DFT results

* Pt2SSe2Te (Cm): PBE density of states within about 0.4 eV of the Fermi level 0.273 states/eV per atom
* Ru<sub>2</sub>CoNiAl<sub>4</sub> (Cmmm), substitutional Ir impurity at the Ru site, dopant: Ir, 25%: revTPSS density of states within about 0.4 eV of the Fermi level 0.414 states/eV per atom
* ThRu2 (I41/amd), Pt substituting for Ru, under +1% of biaxial strain in the (001) plane, 1 in 16: r2SCAN density of states within about 0.4 eV of the Fermi level 1.027 states/eV per atom
* Nb<sub>2</sub>Mo<sub>2</sub>SSe<sub>7</sub> (P3m1): GFN1-xTB (tight binding) density of states within about 0.4 eV of the Fermi level 0.519 states/eV per atom
* HfZr<sub>2</sub>N<sub>3</sub> (C2/m): optB88-vdW density of states within about 0.4 eV of the Fermi level 0.313 states/eV per atom
* BC8 Ge, Si on a lattice site, substitution level 1/32: GFN1-xTB (tight binding) density of states within about 0.4 eV of the Fermi level 0.213 states/eV per atom
* W<sub>2</sub>B (I4/mcm), neutral N interstitial defect, calculated in a cell of 24 atoms: r2SCAN+SOC density of states within about 0.4 eV of the Fermi level 0.463 states/eV per atom
* La<sub>2</sub>PtAu (Amm2), substitutional Sr impurity at the La site (next to 3 Au and 4 Pt), dopant: Sr, 8.33%: PBEsol density of states within about 0.4 eV of the Fermi level 0.759 states/eV per atom
* RbAg<sub>4</sub>In<sub>6</sub> (P-6m2): LDA density of states within about 0.4 eV of the Fermi level 0.334 states/eV per atom
* 1T-TiS<sub>2</sub> (P-3m1), neutral Ti self-interstitial, biaxial ε<sub>∥</sub> = +1.5% on (0001), 27 atoms/cell: GFN1-xTB (tight binding) density of states within about 0.4 eV of the Fermi level 0.911 states/eV per atom
* HfTaC2 (P4/mmm): r2SCAN density of states within about 0.4 eV of the Fermi level 0.226 states/eV per atom
* RuCuAl2 (Cmme), Pt substituting for Cu, 1 in 8: PBEsol density of states within about 0.4 eV of the Fermi level 0.485 states/eV per atom
* Hf<sub>2</sub>Zr<sub>3</sub>NbN<sub>6</sub> (P3m1): PBE density of states within about 0.4 eV of the Fermi level 0.285 states/eV per atom
* YTi<sub>2</sub>Si<sub>2</sub> (P-3m1): PBE density of states within about 0.4 eV of the Fermi level 0.836 states/eV per atom, spin polarisation near the Fermi level 3.25 %, largest spin moment on one atom 0.495 μB
* HfNbS<sub>4</sub> (P-3m1), substitutional N impurity at the S site (next to 3 Hf), dopant: N, 25%: r2SCAN+rVV10 density of states within about 0.4 eV of the Fermi level 0.561 states/eV per atom
* Zr<sub>4</sub>GeSb<sub>7</sub> (Pm), neutral Sb monovacancy (site 2 of 7), calculated in a cell of 24 atoms: r2SCAN density of states within about 0.4 eV of the Fermi level 0.346 states/eV per atom
* PtPdTe2S2 (Pm): LDA density of states within about 0.4 eV of the Fermi level 0.361 states/eV per atom
* Hf<sub>5</sub>Zr<sub>2</sub>N<sub>7</sub> (R-3m), substitutional C impurity at the N site (site 4 of 4), dopant: C, 14.3%: r2SCAN density of states within about 0.4 eV of the Fermi level 0.280 states/eV per atom
* TaMoN2 (P63/mmc): PBEsol density of states within about 0.4 eV of the Fermi level 0.285 states/eV per atom
* Zr4Ni2N (Fd-3m): r2SCAN density of states within about 0.4 eV of the Fermi level 0.828 states/eV per atom
* Fe<sub>2</sub>B (I4/mcm), neutral B monovacancy, calculated in a cell of 24 atoms: PBEsol density of states within about 0.4 eV of the Fermi level 0.914 states/eV per atom, spin polarisation near the Fermi level -0.68 %, net spin moment of the cell 26.76 μB, largest spin moment on one atom 1.817 μB
* IrRhAl<sub>4</sub> (I4/mmm), neutral N interstitial defect, calculated in a cell of 24 atoms: LAK density of states within about 0.4 eV of the Fermi level 0.268 states/eV per atom
* TiSe<sub>2</sub>, substitutional Hf impurity at the Ti site in a sheet, dopant: Hf, 25%: PBE+SOC (remark: doubtful) density of states within about 0.4 eV of the Fermi level 0.234 states/eV per atom
* KCu<sub>4</sub>S<sub>3</sub> (P4/mmm), substitutional Se impurity at the S site (8-fold site), substitution level 1/12: rSCAN (remark: doubtful) density of states within about 0.4 eV of the Fermi level 0.388 states/eV per atom
* MoRu (P-6m2), substitutional Nb impurity at the Mo site, substitution level 1/18: r2SCAN+rVV10 density of states within about 0.4 eV of the Fermi level 0.904 states/eV per atom
* SnGe4 (C2/m): r2SCAN+D3(BJ)-ATM density of states within about 0.4 eV of the Fermi level 0.033 states/eV per atom
* Co<sub>9</sub>Pd<sub>5</sub> (P3m1), substitutional Fe impurity at the Co site (site 4 of 9), dopant: Fe, 11.1%: PBE density of states within about 0.4 eV of the Fermi level 1.025 states/eV per atom, spin polarisation near the Fermi level -64.81 %, net spin moment of the cell 18.2 μB, largest spin moment on one atom 2.731 μB
* TiPO4 (Cmcm), Ge substituting for P, 16.7% Ge: SCAN density of states within about 0.4 eV of the Fermi level 0.148 states/eV per atom
* WSiC<sub>2</sub> (P3m1), -0.5% biaxial strain in the (0001) plane, indexed on the ordered cell: PBE density of states within about 0.4 eV of the Fermi level 0.336 states/eV per atom
* HfTiTa<sub>2</sub>O<sub>8</sub> (I4/mmm): LDA (remark: doubtful) density of states within about 0.4 eV of the Fermi level 0.566 states/eV per atom, spin polarisation near the Fermi level 53.53 %
* Ta<sub>2</sub>NbC<sub>3</sub> (C2/m): PBEsol density of states within about 0.4 eV of the Fermi level 0.319 states/eV per atom
* RuIrO<sub>4</sub> (Cmmm), substitutional Nb impurity at the Ir site, substitution level 1/4: r2SCAN density of states within about 0.4 eV of the Fermi level 0.472 states/eV per atom